First-principles data

With r2SCAN+rVV10//rev-vdW-DF2, we obtain for the reaction MoF* → Mo* + F* on Mo(110) (remark: this method puts whole depositions too far uphill) a reaction energy (each species adsorbed separately) of 0.12 eV.
With HSE06-D3(BJ)//r2SCAN+rVV10 with a ωB97M-V cluster correction, we obtain for the reaction O-SiH(NMe2)2* + OH → O-Si(NMe2)2* + H2O (hydrogen abstraction by a radical; following O-H* + SiH(NMe2)3 → O-SiH(NMe2)2* + HNMe2; the grafted Si is bonded to one O of the surface) on α-cristobalite SiO2(101) slab with 4.9 single Si–OH groups per square nanometer of surface (periodic cell with a 1.63 nm² cross section) (remark: not checked against measurements) a reaction energy (from the separated reactants to the separated products) of -0.99 eV, a reaction energy (from the separated reactants to the adsorbed products, before desorption) of -1.16 eV and a desorption energy of the gaseous product of 0.18 eV.
With RPBE//rev-vdW-DF2, we obtain for *CH2CHCH2 → *CH2CCH2 + *H over Ir(211) (remark: not checked against measurements) a reaction energy (each species adsorbed separately) of 0.24 eV.
Calculations on the reaction Cl* + H* → HCl(g) (recombinative desorption) at two bonded surface atoms (Si-Cl and Si-H) on otherwise H-terminated Si(110) (1.25 nm² slab cell) with HSE06-D3(BJ)//r2SCAN+rVV10 with a CCSD(T) cluster correction (remark: not checked against measurements) yield a reaction energy (to the separated products) of 3.07 eV, a reaction energy (to the adsorbed products, before desorption) of 2.84 eV and a desorption energy of the gaseous product of 0.23 eV.
Calculations on cyclopentadiene dehydrogenation (CpH* → (Cp)* + H*) on Ru(0001) with rev-vdW-DF2 (remark: not checked against measurements) yield a reaction energy (each species adsorbed separately) of -0.69 eV.
Calculations on the reaction MoCl5 → MoCl4* + Cl* at a full inhibitor layer of trimethoxy(phenyl)silane (bound by SiPh(OMe)3 → SiC9H13O3* + ½ H2; 1.3 per nm²), less one molecule per cell, on bare W(110) (1.48 nm² cell) with r2SCAN+rVV10 (remark: not checked against measurements; other bonds change too) yield a reaction energy (from the separated reactants to the adsorbed products) of -6.88 eV.
Calculations on the reaction SiClCH3* → CH3* + SiCl* on Ru/Si-terminated CsCl-type RuSi(110) with RPBE//rev-vdW-DF2 (remark: not checked against measurements) yield a reaction energy (each species adsorbed separately) of 0.79 eV.
Calculations on the reaction CCHCHCHCCHCHC* → CCHCHCHC* + CHCHC* on Rh(111) precovered with 3.0 I per nm² (1.01 nm² cell) with rev-vdW-DF2 (remark: not checked against measurements) yield a reaction energy (each species adsorbed separately) of -0.29 eV.